Computed values

We ran r²SCAN (our DFT code, on VASP's structure) on wide model 1 of the a-Ti₀.₅₀Si₀.₅₀/Si interface with B_Si in plane 5 (site 8, 4 Si in the first shell) and found that its energy of segregation from the bulk is -0.664 eV and its ΔΦ_Bn is 0.432 eV.
We ran r2SCAN on a-Ti₀.₅₀(Si,Ge)0.50/Si₀.₅Ge₀.₅ contact sample 21 with interstitial P in the film (site 2, neighbors: 2 Ti, 3 Ge, 2 Si) and found that its dopant-induced volume change is 17.1 Å³, its residual ΔE after dopant removal is 0.00012 eV and its magnitude of the residual volume change after removing the dopant is 0.11 Å³.
We ran PET-MAD (a learned potential) on a Σ5(310) grain boundary in Mo with C at interstitial sites 1 and 3 and substitutional O at the expanded site and found that its average segregation energy per defect is -0.439 eV and its excess volume is 1.96 Å.
We ran r²SCAN (VASP) on O2 on W(110) at +2% strain, with oxygen at 3/4 ML and found that its activation barrier for dissociation of O₂ is 0.00 eV, its O₂ dissociative adsorption energy E_ads is -7.55 eV and its surface work function φ prior to O₂ adsorption is 5.77 eV.
When S substituting for Ge on the film side of the interface between Ge and amorphous Ti₀.₅₀Ge₀.₅₀ (sample 2, site 9, coordinated by 6 Ti and 2 Ge) is calculated with r2SCAN, the dopant-induced volume change is -1.39 Å³, the residual ΔE after dopant removal is 0.00015 eV and the magnitude of the residual volume change after removing the dopant is 0.026 Å³.
We ran kinetic Monte Carlo on PET-MAD (a learned potential) on the O adlayer formed by exposing a monolayer of Pt on Ir(111) to 3 langmuir of O₂ at 350 K and found that its oxygen coverage is 0.46 ML.
We ran PET-MAD (a learned potential) on O hopping along O-Ge(for Si⁴⁺)-CH2(for O) in amorphous SiO2 with an oxygen vacancy (around 125: Si-O-Si 158° and 127°) at -1.0% strain and found that its E_final − E_initial for the jump is -3.09 eV and its E_mig is 1.13 eV.
We ran the mean of r²SCAN and BEEF-vdW on oxygen on a monolayer of Co on Re(0001) at -3% strain (remark: may be unconverged) and found that its adsorbate-induced work function change at 1/4 ML is 0.75 eV.
When oxygen on Sc(0001) at -2.5% strain is calculated with the mean of r²SCAN and BEEF-vdW, the O adsorption energy at 1/4 ML coverage is -6.36 eV, the ΔE_ads(O, 1/4 → 1/2 ML) is -6.37 eV, the differential O adsorption energy from 1/2 to 1 ML is -6.39 eV, the adsorbate-induced work function change at 1/4 ML is 0.03 eV and the swap energy of the two topmost layers of the oxygen-covered surface is 0.00 eV per atom.
We ran BEEF-vdW (VASP) on O₂ on Nb(110) at an oxygen coverage of 1/2 ML and found that its activation barrier for dissociation of O₂ is 0.00 eV, its O₂ dissociative adsorption energy E_ads is -7.85 eV and its surface work function φ prior to O₂ adsorption is 5.15 eV.
When a Σ5(310) grain boundary in Mo with S at interstitial site 1 and substitutional C at the tight site is calculated with r2SCAN, the average segregation energy per defect is -1.83 eV, the grain boundary energy per unit area is -1.90 J m-2, the excess volume is 1.42 Å and the specific GB resistivity γ is 1.644 fΩ m².
When Ga for Si in plane 1 (site 1, with 1 Ti, 2 Ge and 2 Si as neighbours) at a contact of amorphous Ti0.50(Si,Ge)0.50 on Si0.5Ge0.5, sample 9 is calculated with PET-MAD (a learned potential, unrelaxed), the energy of segregation from the bulk is -0.342 eV.
We ran HSE06 on Li diffusion via the O–Si⁴⁺–O path at the SiO₂/Si(001) interface (model A, around site 4, ∠Si–O–Si = 126° and 162°) and found that its formation energy with respect to the atom in crystalline silicon is -1.36 eV and its E_mig is 0.857 eV.
When Si hopping along Si³⁺-O-Si⁴⁺ at a Si(001)/SiO2 interface, model B (across 1: Si-O-Si 123°) at +3.0% strain is calculated with HSE06 (CP2K, on relaxed structures, arrangements: 3), the formation energy with respect to the atom in crystalline silicon is 2.73 eV and the E_final − E_initial for the jump is 0.315 eV.
We ran HSE06 (VASP) on atomic oxygen on a +2% strained Ti(0001) surface and found that its O adsorption energy at 1/4 ML coverage is -6.50 eV, its ΔE_ads(O, 1/4 → 1/2 ML) is -6.21 eV, its differential O adsorption energy from 1/2 to 1 ML is -5.38 eV and its adsorbate-induced work function change at 1/4 ML is -0.34 eV.
We ran PET-MAD (a learned potential) on boron migrating along Si⁰-Si²⁺-O (entry 28, with 2.36 Å Si-Si bond and 143° Si-O-Si angle) at the model B interface between (001) silicon and SiO₂ at a strain of +6.0% and found that its E_final − E_initial for the jump is -0.0991 eV and its E_mig is 1.66 eV.
When Te hopping along O-Si⁴⁺-O at a Si(001)/SiO2 interface, model A (around 16: Si-O-Si 140° and 162°) is calculated with PET-MAD (a learned potential), the formation energy with respect to the atom in crystalline silicon is 0.923 eV and the E_mig is 1.74 eV.
We ran PET-MAD (a learned potential) on O₂ on the oxygen-precovered (0001) surface of rhenium (3/4 monolayer, -4.5% strain) and found that its activation barrier for dissociation of O₂ is 0.00 eV and its O₂ dissociative adsorption energy E_ads is -7.03 eV.
We ran PET-MAD (a learned potential) on Si(111)/SiO₂ interface model A with Ga migrating along the 159° Si3+–O–Si4+ linkage across site 40 and found that its E_final − E_initial for the jump is -0.00757 eV and its E_mig is 0.435 eV.
When phosphorus migrating across the O–Si(IV)–O unit around site 113 (148° and 147° Si–O–Si bridges) in SiO₂ glass with a single oxygen vacancy is calculated with r²SCAN (VASP, relaxed), the E_final − E_initial for the jump is -0.538 eV and the E_mig is 0.876 eV.
We ran PET-MAD (a learned potential, unrelaxed) on the Sb-for-Ge substitution at plane 4, site 4 (3 Ge + 1 Si coordination) in a-Ti₀.₅₀(Si,Ge)0.50-on-Si₀.₅Ge₀.₅ contact sample 4 and found that its energy of segregation from the bulk is -0.0705 eV.
We ran PET-MAD (a learned potential) on a Σ13(510) grain boundary in Cu with C in hole 2 and found that its average segregation energy per defect is -0.558 eV and its excess volume is 0.373 Å.
We ran PET-MAD (a learned potential) on the oxygen diffusion step along O–Si(IV)–O at the interface between (001) silicon and SiO₂ (model B, around site no. 30, where the Si–O–Si angles are 153° and 157°) and found that its E_final − E_initial for the jump is 0.276 eV and its E_mig is 0.791 eV.
When the Al-for-Si substitution at plane 3, site 4 (4-fold coordinated by Si) in a-Ti₀.₃₃Si₀.₆₇-on-Si contact sample 2 is calculated with PET-MAD (a learned potential, unrelaxed), the energy of segregation from the bulk is -0.241 eV.